{"compound": "IrRh on amorphous Al2O3", "method": "DFT-r2SCAN", "remark": "a learned potential made the glass", "work function of the parted electrode [eV]": 4.858, "unrelaxed work of separation [J/m²]": 1.401}